First-principles data

Compound & Space group & Case & Method & EA [eV] \\
\hline
GeSiCSn & P3m1 & (11-20) surface, 7.4 Å film & PBE+D3(BJ) & 4.24 \\